CCH2CCHCHCC* dissociation into CCHCHCC* and CH2C* on Ir(100) was studied in harmonic transition-state theory on RPBE//rev-vdW-DF2 (remark: the barrier may be too low, as DFT didn't follow the whole path), where its log10(k_1/s⁻¹), forward step, T = 200 °C equals 2.9, its log10(k_1/s⁻¹), forward step, T = 300 °C equals 4.9, its log10(k_1/s⁻¹), forward step, T = 400 °C equals 6.2 and its log10 of the reverse rate coefficient in s⁻¹ per surface site at 300 °C, for unit coverages of the reacting species equals 5.2. the reaction Ru(EtCp)(dmpd)* → Ru(dmpd)* + (EtCp)* on Ru(10-15) precovered with 1.2 (EtCp) per nm² (1.69 nm² cell, dmpd: 2,4-dimethylpentadienyl) was studied in harmonic transition-state theory on r2SCAN+rVV10//rev-vdW-DF2 (remark: the same calculation in rev-vdW-DF2 missed its lab check on clean surfaces' barriers; the barrier may be far too high, as the path may not begin at the reactant's lowest pose; the saddle is mainly another motion than the bond's breaking; may be too fast, as any rise to the separated fragments isn't counted), where its log10(k_1/s⁻¹), forward step, T = 200 °C equals 0.9, its log10(k_1/s⁻¹), forward step, T = 300 °C equals 2.7, its log10(k_1/s⁻¹), forward step, T = 400 °C equals 4.0 and its log₁₀ of the reaction probability per gas-surface collision at 300 °C, without blocking by the layer equals 0.0. Within harmonic transition-state theory on r2SCAN+rVV10//rev-vdW-DF2, the reaction Si3H8* → SiH3SiHSiH3* + H* on Ni/Si-terminated NiSi(111) precovered with 8.6 CO per nm² (1.16 nm² cell) (remark: the same calculation in rev-vdW-DF2 missed its lab check on clean surfaces' barriers; the surface itself rearranges; the barrier may be too high, as the path starts above the reactants' lowest state; the layer rearranges into a higher form than its reference, and a lower one may exist) is found to have a log10(k_1/s⁻¹), forward step, T = 200 °C of -7.5, a log10(k_1/s⁻¹), forward step, T = 300 °C of -4.3 and a log10(k_1/s⁻¹), forward step, T = 400 °C of -2.1. Within harmonic transition-state theory on r2SCAN+rVV10//rev-vdW-DF2, the reaction AlH(CH3)2* → Al(CH3)2* + H* on Al-terminated RuAl(100) precovered with 1.9 tmm per nm² (1.07 nm² cell, tmm: trimethylenemethane) (remark: the same calculation in rev-vdW-DF2 missed its lab check on clean surfaces' barriers) is found to have a log10(k_1/s⁻¹), forward step, T = 200 °C of -2.0, a log10(k_1/s⁻¹), forward step, T = 300 °C of 0.8, a log10(k_1/s⁻¹), forward step, T = 400 °C of 2.7, a log10 of the reverse rate coefficient in s⁻¹ per surface site at 300 °C, for unit coverages of the reacting species of 8.6 and a log₁₀ of the reaction probability per gas-surface collision at 300 °C, without blocking by the layer of 0.0. F atom transfer from adsorbed CH3F to the Al-terminated NiAl(100) surface, leaving CH3* was studied in harmonic transition-state theory on rev-vdW-DF2 (remark: this method missed its lab check on barriers; a structure isn't fully relaxed; the program warned about an electronic state), where its log10(k_1/s⁻¹), forward step, T = 200 °C equals 11.2, its log10(k_1/s⁻¹), forward step, T = 300 °C equals 11.6, its log10(k_1/s⁻¹), forward step, T = 400 °C equals 11.9, its log10 of the reverse rate coefficient in s⁻¹ per surface site at 300 °C, for unit coverages of the reacting species equals -16.3 and its log10 of the probability of reaction per surface impingement from the gas at 300 °C equals -0.4. the reaction Hf(MeCp)2(NH3)* → Hf(MeCp)2(NH2)* + H* on Hf/N-terminated HfN(100) was studied in harmonic transition-state theory on optB88-vdW//rev-vdW-DF2 (remark: the same calculation in rev-vdW-DF2 missed its lab check on barriers), where its log10(k_1/s⁻¹), forward step, T = 200 °C equals 9.2, its log10(k_1/s⁻¹), forward step, T = 300 °C equals 9.9, its log10(k_1/s⁻¹), forward step, T = 400 °C equals 10.4 and its log10 of the reverse rate coefficient in s⁻¹ per surface site at 300 °C, for unit coverages of the reacting species equals -9.5. Within harmonic transition-state theory on rev-vdW-DF2, the reaction Ti(N(CH3)2)2(NH2)Cl* + H* → Ti(N(CH3)2)2(NH2)* + HCl* on N/Ti-terminated TiN(100) (remark: this method missed its lab check on barriers; the saddle is only one stage's, and another may be higher; freeing the products takes more than this barrier; DFT didn't follow the whole path; a reactant or product has no intact minimum) is found to have a log10 of the forward rate constant in site⁻¹ s⁻¹ at 200 °C and unit coverages of -10.4, a log10 of the forward rate constant in site⁻¹ s⁻¹ at 300 °C and unit coverages of -6.1 and a log10 of the forward rate constant in site⁻¹ s⁻¹ at 400 °C and unit coverages of -3.0. the decomposition SiH3SiH2SiH2* → SiH2SiH2* + SiH3* on MoSi2(110) (tetragonal, Mo/Si-terminated) was studied in harmonic transition-state theory on r2SCAN+rVV10//rev-vdW-DF2 (remark: the same calculation in rev-vdW-DF2 missed its lab check on barriers; a bond is so stretched that an adsorbate may be little more than its pieces), where its log10(k_1/s⁻¹), forward step, T = 200 °C equals 7.1, its log10(k_1/s⁻¹), forward step, T = 300 °C equals 8.1 and its log10(k_1/s⁻¹), forward step, T = 400 °C equals 8.8.